compound, symmetry, system, functional, remark, result
a-InGaZnO₄ (cooling rate 3 K/ps), -, "O atom (neighbours Ga at 1.96 Å (which has 5 O), In at 2.16 Å (5 O), In at 2.19 Å (6 O), In at 2.21 Å (4 O); 2.52 Å from the defect) at an O vacancy holding one H (charge +1; as H on metal; the missing O was bonded to 3 Ga; nearest metals Ga at 1.6 Å, Ga at 2.1 Å, Ga at 2.7 Å, Ga at 2.8 Å and In at 3.3 Å)", r²SCAN, "such values missed their lab check; a learned potential made the glass; includes a lasting rearrangement of the glass; the sign means little, as η is near 1", quadrupole coupling C_Q of ¹⁷O 1.84 MHz; field-gradient asymmetry η 0.99
monoclinic HfO2, P21/c, "Ru on Hf's site, net spin 1 μB at charge -1 and 0 μB at charge -2", HSE06, such energies were too low in their lab check, vertical emission energy if radiative (electron capture at charge -1) 0.69 eV; vertical photoionization energy (electron release from charge -2) 2.55 eV
clean (110) facet of Mo, -, "tricarbonyl(cycloheptatriene)molybdenum adsorbed on a full inhibitor layer of butylphosphonic acid (bound by BuPO3H2 → PC4H10O3* + ½ H2; 5.9 per nm²), less one molecule per cell,, 1.54 nm² cell", optB88-vdW//r2SCAN+rVV10, not checked against measurements; the reference layer relaxed to a lower form, molecular adsorption energy (negative if bound) -0.75 eV
β-Si3N4(0001) with 6.0 NH2 and 6.0 NH per nm², -, "reaction N-AlMe2* + NH3 + NH3 → N-AlMe(NH2)* + CH4 + NH3 (co-reactant's ligand exchange; following N-H* + AlMe3 → N-AlMe2* + CH4; the grafted Al is bonded to one N and two NH2 of the surface), 1.50 nm² cell", transition-state theory on rev-vdW-DF2//r2SCAN+rVV10, r2SCAN+rVV10 missed its lab check on barriers, "log10 of the rate constant of crossing the barrier in s⁻¹ (from the adsorbed state, 100 °C) -5.6; log10 of the rate constant of crossing the barrier in s⁻¹ (from the adsorbed state, 200 °C) -2.1; log10 of the rate constant of crossing the barrier in s⁻¹ (from the adsorbed state, 300 °C) 0.2; log10 of the rate constant of crossing the barrier in s⁻¹ (from the adsorbed state, 400 °C) 1.9"
layered hexagonal (held flat) GaN with Sc on 41.7% of the cation sites, -, "clamped to the wurtzite phase's (0001) plane at +1% biaxial strain, one quasi-random Ga28Sc20N48 cell", r²SCAN, not checked against measurements, lattice constant a 3.371 Å; lattice constant c 4.742 Å
scission of surface-bound PO into adsorbed O and P on the Si-terminated (011) plane of IrSi (Miller indices referred to axes with b < a < c), -, -, r2SCAN+rVV10//rev-vdW-DF2, the same calculation in rev-vdW-DF2 missed its lab check, activation barrier from the adsorbed reactant 1.48 eV
interstitial Li in amorphous Ta₅₀Si₂₀N₃₀, -, "relaxed from the largest voids, mean over sites", r²SCAN, this method missed its lab check; a learned potential made the glass; single hops understate the barrier to diffusion, barrier of the easiest single hop 1.09 eV; solution energy at the easiest hop's saddle (against bulk Li) 1.05 eV
NiAl, Pm-3m, "Fe migration by the vacancy mechanism, on Al's site, paired with a vacancy of Al", RPBE on r2SCAN geometries, the same calculation in r2SCAN missed its lab check, activation energy of diffusion at a fixed vacancy concentration 1.97 eV
"COS adsorbed on Ir(111), with a quarter layer of O in fcc hollows (2×2)", -, "coverage 0.98 per nm², intact", vdW-DF2, "not checked against measurements; at best metastable, as a reacted form is lower in r2SCAN+rVV10", adsorption energy (negative if bound) -0.34 eV
gaseous NiHBr, -, name: bromohydridonickel, ωB97X-D3(BJ), -, Ni-H distance 1.513 Å; Ni-Br distance 2.255 Å; Br-Ni-H angle 150 degrees
rupture of the Si–N bond of Si(OH)₃-NH₂ (a model cluster for silicon nitride) by a water molecule with the aid of the F⁻ anion in aqueous solution, -, "3 further explicit waters, etchant at 1 mol/L, associative path", B3LYP-D4/C-PCM, this method missed its lab check; a lower path may exist; ωB97M-V's Si-N barriers are far below those from measured etch rates, Gibbs energy rise at 25 °C (between the two points that set ωB97M-V's barrier) 59.1 kJ/mol
"GaN (wurtzite), Li content 2.08% and Zr content 4.17% of cation sites", -, "stress-free, one quasi-random Ga45Zr2LiN48 cell", r2SCAN+rVV10, -, volume per cation site 22.94 Å³; c/a ratio 1.621; mean internal parameter u 0.3780
amorphous SiO2 with 4.1 OH per nm², -, "reaction [C2H5O]* + MoOCl4 → Cl* + [C2H5O]MoOCl3 at a full inhibitor layer of ethanol (bound by EtOH + OH* → C2H5O* + H2O; 3.4 per nm²), less one molecule per cell,, 1.45 nm² cell, gas at 10 Pa", transition-state theory on HSE06-D3(BJ)//r2SCAN+rVV10, not checked against measurements; one patch of a glass that a learned potential made; the slab has a lower form; with estimated vibrations, log10 of the rate constant of the reaction from the adsorbed state in s⁻¹ (400 °C) 2.1
In-doped wurtzite GaN with In on 50% of cation sites, -, "stress-free, one quasi-random Ga24In24N48 cell, lowest unconstrained path found for polarization reversal in 48 formula units", r2SCAN+rVV10, not checked against measurements, switching barrier 103.0 meV per formula unit
an O vacancy holding one H in amorphous In-Ga-Zn oxide (In:Ga:Zn = 3:2:1), -, "charge +1, with H bonded to Ga at 1.62 Å, In at 2.40 Å, and 2.51 Å from the nearest O", r²SCAN, a learned potential made the glass; this method's wavenumbers just missed their lab check, highest harmonic wavenumber of H 1611 cm-1; Bader charge of H -0.45 e
gas-phase protolysis Ir(acac)(CO)2 + HCOOH → Ir(HCOO)(CO)2 + Hacac, -, "Hacac: acetylacetone (enol), acac: acetylacetonate", ωB97X-D3(BJ), -, Ir-O distance (reacting bond in the first reactant) 2.04 Å; Ir-O Mayer bond order (reacting bond in the first reactant) 0.94; Hirshfeld charge on the Ir in the first reactant 0.09 e; H-O distance (reacting bond in the second reactant) 0.97 Å; H-O Mayer bond order (reacting bond in the second reactant) 0.95
non-crystalline SiO₂ with 1 mol of OH per 6 mol of Si (simulation cell Si₃₆O₇₅H₆), -, "reaction Si-O + NH3 → Si-NH2 + H-O of one molecule with one Si-O bond, at one 1.61 Å bond picked as typical, with the attacked Si bonded to 4 O, and the leaving O to 2 Si at an angle of 156° to the bond, with the molecule beside it, before it reacts", r2SCAN+rVV10, the glass is a bond-switching model, Bader charge of the attacked Si 3.27 e; Bader charge of the leaving O -1.64 e; Bader charge of the molecule's N -1.18 e; Bader charge of the transferred H 0.40 e
"bare Ge(100), with buckled dimers (p(2×2))", -, "Ga atom (in C2H6Ga; bonded to 2 C, and to Ge of the surface) of reacted GaMe3 (split into C2H6Ga (on Ge) and CH3 (on Ge)), coverage 0.78 per nm²", r2SCAN+rVV10, other products may be lower, bond length Ga-C 1.96 Å; bond length Ga-Ge (to the surface) 2.41 Å; height above the adsorbate-free surface's top heavy atom 1.4 Å
CH₂CCH + O → CHCCH + OH reaction with all species adsorbed on W(110), -, -, rev-vdW-DF2, not checked against measurements, reaction energy (each species adsorbed separately) 1.08 eV
clean α-Al₂O₃(0001) surface, -, "ordered monolayer of the carboxylic acid C13H26O2 (R-COOH → RCOO* + H*, R = dodecyl, H* on a surface anion)", rev-vdW-DF2, "not checked against measurements; a small difference, which magnifies errors", "reaction energy per added molecule (on going from 2.56 to 3.41 per nm², negative if favourable) -3.7 eV; reaction energy per added molecule (on going from 3.41 to 5.11 per nm², negative if favourable) -2.7 eV"
Cu, Fm3̄m, "B diffusing interstitially, at the highest saddle for diffusion in three dimensions, B next to 6 Cu", r²SCAN, -, shortest B-Cu distance 1.82 Å; distance of B from the nearest ideal Cu site 1.27 Å; length of B's hop 2.53 Å
Si(110) covered with hydrogen except at the reacting site, -, "band of the antisymmetric deformation of SiH3 bonded to Si (2 modes per cell) at the reacting site after the step SiH3Cl(g) → SiH3* + Cl* (at two bonded surface atoms (bare Si and bare Si)), 1.3 nm² cell", rev-vdW-DF2, not checked against measurements; the product may have lower forms, "infrared intensity (per cell, field normal to the surface) 2.2 km/mol"
boron ingress at the (0001) face of ruthenium, -, "1.7 B atoms/nm², from its most stable site up to 2.15 Å deep to that 2.15 to 4.3 Å deep", BEEF-vdW + harmonic transition-state theory on rescaled rev-vdW-DF2 geometries and vibrations, not checked against measurements, log10 of the rate constant in s⁻¹ (200 °C) -13.3; log10 of the rate constant in s⁻¹ (300 °C) -8.8; log10 of the rate constant in s⁻¹ (400 °C) -5.6
wurtzite ZnO, -, "Mg–vacancy complex (Mg_Zn–V_Zn), charge -2, atom: O with 1 Mg at 1.88 Å and 2 Zn at 1.88 Å, 1.9 Å from the defect", r2SCAN ΔSCF, such values missed their lab check, core-level O 1s binding-energy shift (relative to the perfect crystal) -1.97 eV; initial-state part of the O 1s shift (relative to the perfect crystal) -2.22 eV; final-state (screening) part of the O 1s shift (relative to the perfect crystal) 0.25 eV
second transition state in the aqueous cleavage of the Si-N bond of SiF3-NHSiH3 (a cluster model of silicon nitride) by water (helped by acetic acid), -, "3 further explicit waters, etchant at 1 mol/L, associative path; at this point: H transfer", B3LYP-D4/C-PCM, -, Si-N distance (bond to the leaving group) 1.711 Å; magnitude of the imaginary frequency 372 cm-1
hydrogen-covered (0001̄) surface of 4H-SiC, -, "neutral Ga atom on Si's site, 0.98 nm² cell", r2SCAN+rVV10, "a state is metallic, and so sensitive to the k-mesh", "change in the cell's outward dipole (with Ga in the second atomic layer, from the slab with Ga in the sixth atomic layer) -0.14 e Å; change in the cell's outward dipole (with Ga in the fourth atomic layer, from the slab with Ga in the sixth atomic layer) -0.05 e Å"
aqueous cleavage of the Ge-O bond of Ge(OH)3-OSiH3 (a cluster model of SiGe's oxide) by H2O2 (keeping its O-O bond), -, "3 further explicit waters, etchant at 1 mol/L, associative path", DLPNO-CCSD(T)/CBS//B3LYP-D4 plus ωB97M-V/SMD solvation, this method missed its lab check, "Gibbs energy barrier at 25 °C (largest rise from the reactants or any minimum reached first) 87.7 kJ/mol; log10 of the Eyring rate per bond in s⁻¹ (25 °C, 1 mol/L of etchant) -2.6"
unsupported (001) nanosheet comprising 6 cationic layers of orthorhombic Pca21-ZrO₂, -, "polar axis c, with 2 H2O taken up on each face and 1 × (H⁺ taken off on the positive face and H⁺ added on the negative face) per 27 Å² cell", LDA on r2SCAN+rVV10 geometries, not checked against measurements, "surface energy (mean of both faces, relative to the crystal and free H2O at 0 K) -0.6 J/m2; energy relative to the bulk monoclinic (P21/c) phase and free H2O at 0 K -128.5 meV per cation; energy of the crystal that it was cut from relative to the bulk monoclinic (P21/c) phase 40.1 meV per cation"